crystal & symmetry & case & method & remark & result & observed \\
\hline
barium strontium lead oxide (BaSrPb₂O₆) & Imm2 & - & LAK & doubtful & hole mass (harmonic mean over directions) 1.021 m_e & - \\
C₂GeSi₂Sn & Imm2 & (100)-oriented surface, 7.8 Å slab & PBEsol & - & surface energy 1.71 J/m2 & - \\
Ge₄Hf₄Sc₃Si₄Zr & Cm & - & SevenNet-l3i5 (machine-learned potential) & - & formation energy -0.78 eV/atom & - \\
α-silicon nitride & - & substitutional sulfur impurity at the nitrogen site (site 1 of 4), site fraction 1/16 & vdW-DF-cx & doubtful: the moment doesn't fit the electron count, so bands are partly filled on this k-mesh & net spin moment of the cell 0.833 μB; largest spin moment on one atom 0.176 μB & - \\
As₂Ga₃P & Imm2 & (010)-oriented surface, 5.9 Å slab & r2SCAN & - & theoretical smallest direct gap 1.078 eV & - \\
ordered SnS₀.₅Se₀.₅ & P2₁/m & - & HSE03 & - & theoretical band gap 0.96 eV & - \\
magnesium aluminum antimonide (Mg₄AlSb) & R-3m & (11-20)-oriented surface, 4.7 Å slab & PBEsol+D3(BJ) & - & ionization potential 3.76 eV & - \\
intermetallic TaW₂Mo₂ & C2/m & (100)-oriented surface, 6.5 Å slab & r2SCAN & - & mean distance to the nearest neighbour 2.640 Å; distance between the film's outermost nuclei 4.917 Å; shortest distance between two atoms 2.629 Å & - \\
InAlAsSb & Pmm2 & neutral As-on-In antisite, 32-atom cell, from the pure elements & PBEsol+D3 & doubtful: it includes the strain energy of another functional's geometry & formation energy 1.36 eV & - \\
CGeSn₂ & P3m1 & - & r2SCAN & - & density of states within about 0.4 eV of the Fermi level 0.190 states/eV per atom & - \\
CGe₃Si₄ & Cm & - & r2SCAN+D3(BJ)-ATM & - & theoretical band gap 0.00 eV & - \\
LiI & Fm-3m & (110) surface, 8.5 Å film & r2SCAN+D3(BJ) & - & electron affinity 1.79 eV & LiI (Fm-3m): electron affinity 1.4 eV \\